monoclinic ZrO2 in P21/c, F on O's site next to Ga on Zr's site, charge +1, spin 1/2, on the O site with 3 Zr at a mean 2.09 Å, about C1 symmetry, nucleus: O with 3 Zr at 2.04 to 2.19 Å, 2.8 Å from the atom with the most spin | DD-PBE0 on HSE06 geometries (remark: a lower, rearranged state exists) | ¹⁷O isotropic hyperfine coupling constant -6.28 MHz | anisotropic ¹⁷O hyperfine coupling constant b (A∥ = a + 2b) -6.18 MHz | net spin within the atom's Voronoi cell 0.034 electrons
monoclinic hafnium dioxide, Mg_Hf–Sn_Hf, charge -1, spin 1/2, about C1 symmetry, nucleus: O with 2 Hf at 1.97 to 2.06 Å and 1 Mg at 2.01 Å, 2.77 Å from the atom with the most spin | r2SCAN on HSE06 geometries (remark: this charge is never the stable one; in a test radical the isotropic part was over 25% off the all-electron value) | ¹⁷O isotropic hyperfine coupling constant -6.35 MHz | anisotropic ¹⁷O hyperfine coupling constant b (A∥ = a + 2b) -5.50 MHz
θ-aluminium oxide, N_O–V_Al, charge 0, spin 1, on the Al site with 4 O at a mean 1.77 Å and the O site with 3 Al at a mean 1.83 Å, about Cs symmetry, nucleus: O with 1 N at 1.27 Å and 2 Al at 1.94 to 1.95 Å, 1.27 Å from the atom with the most spin | r2SCAN on HSE06 geometries (remark: in a test radical the isotropic part was over 25% off the all-electron value) | ¹⁷O isotropic hyperfine coupling constant -38.9 MHz | anisotropic ¹⁷O hyperfine coupling constant b (A∥ = a + 2b) 16.0 MHz